Calculations on trigonal Sr3Er2Ru12O36 (P-3m1) (transition: Néel) with r²SCAN fit to orders, Monte Carlo yield a Néel temperature TN from a fit to the energies of magnetic orderings of 218 K.
Calculations on orthorhombic Ba2SnGeO6 (P212121) with DFT (r2SCAN) yield a formation enthalpy of -2.4 eV per atom.
With DFT (r2SCAN), we obtain for Cr5B2 (I4/mcm) a magnetic moment of 0.0 μ_B/atom.
Calculations on triclinic YReNSeF2 (P-1) with r²SCAN+rVV10 yield a volume per atom of 16 Å³ per atom.
Calculations on trigonal barium digermanide (BaGe2) (P-3m1) with DFT (r2SCAN) yield a shear modulus G of 31 GPa and a Young's modulus of 77 GPa.
With r²SCAN+rVV10, we obtain for CuMoS2 (P-1) a calculated lowest direct bandgap of 0.76 eV.
Calculations on orthorhombic CaVC (Cmme) with DFT (r2SCAN) yield a calculated E_gap of 0.0 eV.
Calculations on the (001) surface plane of tetragonal Y2CdS4 (I-4m2) with r²SCAN+rVV10 yield a specific surface energy of 0.8 J m-2.